First-principles data

When molybdenum chromium carbide (Mo2Cr2C3) (C2/m) is calculated with HSE06, the density of states within about 0.2 eV of the Fermi energy is 0.439 states/eV per atom.

We ran BLYP on intermetallic Ir3RuCu2 (P4mm) (cell parameters taken from Ir3NiCu2) and found that its density of states within about 0.2 eV of the Fermi energy is 0.793 states/eV per atom.

When zirconium cobalt antimonide (ZrCo2Sb2) (P-3m1) (under 3 GPa) is calculated with WC, the density of states within about 0.2 eV of the Fermi energy is 0.774 states/eV per atom.

We ran PBEsol on intermetallic Fe5CoNi (R3m) (biaxial ε∥ = +1.5%, (10-10) plane) (remark: doubtful: the cells may be in different spin or electronic states, so their differences needn't come from the stated change) and found that its density of states within about 0.2 eV of the Fermi energy is 1.448 states/eV per atom, its DOS spin polarization near EF is -1.51 %, its maximum atom-resolved spin moment is 1.696 μB, its strain energy Es is 10.72 meV atom⁻¹ and its average in-plane stress (σxx + σyy)/2 (tensile > 0) is 5.884 GPa.

We ran PBEsol on intermetallic La4PtCu2Pd (Pmm2) and found that its density of states within about 0.2 eV of the Fermi energy is 0.981 states/eV per atom.

We ran r²SCAN on barium manganese tantalum oxide (Ba2MnTaO6) (Fm-3m) (cell parameters taken from Ba2YbTaO6) and found that its density of states within about 0.2 eV of the Fermi energy is 0.168 states/eV per atom, its DOS spin polarization near EF is 100 % and its maximum atom-resolved spin moment is 3.936 μB.

We ran HSE06 on intermetallic Li7Al (P-1) (cell parameters taken from Ag7Al) and found that its density of states within about 0.2 eV of the Fermi energy is 0.291 states/eV per atom.

When intermetallic VAu (P4/mmm) (+3% uniaxial strain parallel to [001]) is calculated with OFR2, the density of states within about 0.2 eV of the Fermi energy is 1.100 states/eV per atom, the mean Fermi velocity ⟨vF⟩ is 3.637 10⁵ m/s, the strain energy Es is 4.486 meV atom⁻¹ and the uniaxial tensile stress (negative in compression) is 4.135 GPa.

We ran PBEsol on intermetallic Zn3PrBi2 (P-3m1) and found that its density of states within about 0.2 eV of the Fermi energy is 1.535 states/eV per atom, its DOS spin polarization near EF is 79.49 % and its maximum atom-resolved spin moment is 2.099 μB.

When ordered CdS0.5Te0.5 (P4/mmm) is calculated with LDA, the density of states within about 0.2 eV of the Fermi energy is 0.266 states/eV per atom and the mean Fermi velocity ⟨vF⟩ is 5.346 10⁵ m/s.

When intermetallic MnFe2Cd (P4/mmm) is calculated with HSE06, the density of states within about 0.2 eV of the Fermi energy is 0.452 states/eV per atom, the DOS spin polarization near EF is -47.99 % and the maximum atom-resolved spin moment is 4.140 μB.

When LaPd (P63/mmc) is calculated with rev-vdW-DF2, the density of states within about 0.2 eV of the Fermi energy is 0.690 states/eV per atom and the mean Fermi velocity ⟨vF⟩ is 4.477 10⁵ m/s.

We ran PBEsol on yttrium cobalt phosphide (Y2Co5P2) (P4/mmm) and found that its density of states within about 0.2 eV of the Fermi energy is 0.645 states/eV per atom, its DOS spin polarization near EF is -29.46 %, its maximum atom-resolved spin moment is 0.439 μB, its magnetocrystalline anisotropy energy E_MCA (positive favors an easy axis) is -0.023 meV atom⁻¹, its uniaxial magnetocrystalline anisotropy constant Ku (positive for easy axis) is -0.278 MJ/m³ and its local orbital moment on the most magnetic species is 0.008 μB.

When TiPt2S2Se4 (P-3m1) (-1% biaxial strain in the (0001) plane) is calculated with LDA, the density of states within about 0.2 eV of the Fermi energy is 0.251 states/eV per atom.

We ran r²SCAN on intermetallic Mn2Ag3 (I4/mmm) (remark: not the ground state) and found that its density of states within about 0.2 eV of the Fermi energy is 0.415 states/eV per atom, its DOS spin polarization near EF is -30.42 % and its maximum atom-resolved spin moment is 4.183 μB.

We ran BEEF-vdW on intermetallic Cr3Sn (Pm-3n) and found that its density of states within about 0.2 eV of the Fermi energy is 0.983 states/eV per atom, its G_VRH is 90.95 GPa, its Hill-averaged Young's modulus is 236.3 GPa, its second-order elastic constant C11 is 342.1 GPa, its second-order elastic constant C12 is 122.7 GPa and its second-order elastic constant C44 is 80.24 GPa.